We ran SevenNet-l3i5 (machine-learned potential) on NiZnAs (P4/nmm) and found that its isotropic shear modulus μ (Hill approximation) is 17.83 GPa, its Hill-averaged Young's modulus is 50.37 GPa, its elastic constant C11 is 127.2 GPa, its elastic constant C12 is 68.67 GPa, its elastic constant C13 is 76.34 GPa and its elastic constant C33 is 182.2 GPa.
When Si substituting for Sb (site 6 of 7) in InGa3Al3Sb7 (R3m) (1 in 28) is calculated with hybrid DFT (HSE06), the theoretical largest gap near E_F is 0.840 eV and the theoretical HOMO-LUMO gap is 0.000 eV.
We ran mBEEF on Cs2WBr6 (Fm-3m) (remark: doubtful: it includes the strain energy of another functional's geometry) and found that its formation enthalpy is -1.23 eV atom⁻¹. In experiments on it, the formation enthalpy is -1132 kJ/mol (single crystal, 298 K).
We ran SevenNet-l3i5 (machine-learned potential) on UOS (100) (P4/nmm) (film thickness 7.5 Å) and found that its surface energy σ is 0.69 J/m².
When neutral nickel on the yttrium site in Y2IrNi3 (R-3m) (24-atom host supercell) is calculated with DFT (r2SCAN), the electronic density of states near the Fermi level (within about 0.4 eV) is 0.849 states/eV per atom.
When a niobium substitutional on iron in Co2FeSi (Fm-3m) (site fraction 1/8) is calculated with DFT (r2SCAN), the length of lattice vector a is 5.637 Å, the ⟨d_NN⟩ (dopant site, 8-fold coordination) is 2.506 Å and the relative change in volume per atom is 2.138 %.
When Nb4W5 (100) (I4/mmm) (film thickness 4.8 Å) is calculated with r²SCAN+D3(BJ)-ATM, the electronic density of states near the Fermi level (within about 0.2 eV) is 1.344 states/eV per atom.
When Pb4TeSe3 (C2/m) is calculated with GFN1-xTB (tight binding), the mean atomic volume is 27.0 Å^3/atom.
When neutral zirconium on the hafnium site in Hf3Zr3NiSb2 (P31m) (27-atom cell, chemical potentials of the pure elements) is calculated with DFT (r2SCAN), the ΔE_f is -0.03 eV.
We ran HSE06+D3(BJ) on SnSiO3 (Cmcm) (remark: doubtful: the gap is so narrow that the bands may be crossed or inverted) and found that its theoretical VBM–CBM gap is 0.11 eV.
When a nanosheet of VSn2Se6 (R-3) (1-layer slab) is calculated with TM (remark: not the ground state; doubtful), the electronic density of states near the Fermi level (within about 0.2 eV) is 0.388 states/eV per atom.
When a silicon substitutional on arsenic in InAsS3 (Pnma) (site fraction 1/8) is calculated with r²SCAN+D3(BJ), the ⟨d_NN⟩ (dopant site, 3-fold coordination) is 2.225 Å and the relative change in volume per atom is 0.084 %.